Computed values

compound  space group  system  functional  remark  result
CoAl3  No. 63  neutral Al monovacancy (12-fold site), cobalt-rich, 24 atoms/cell  r2SCAN meta-GGA  doubtful: the cells may be in different spin or electronic states, so their differences needn't come from the stated change  defect formation enthalpy ΔH_f 1.3 eV
MgPtPdAg  No. 47  neutral antisite Ag on the Pt sublattice, 32-atom supercell, elemental reference states  SevenNet-l3i5 (machine-learned potential)  -  defect formation enthalpy ΔH_f 0.6 eV
α-BiI  -  Sn replacing Bi (site 2 of 4), 6.25% Sn substitution  mTASK  -  total magnetic moment per cell 1 Bohr magnetons; highest spin magnetic moment among all atomic sites 0.311 Bohr magnetons
Al5As3PSb  Cm  -  HSE06 hybrid DFT  doubtful: it includes the strain energy of another functional's geometry  formation energy referenced to the Imm2 phases of Al5As4Sb and Al5P4Sb 2.297 meV atom⁻¹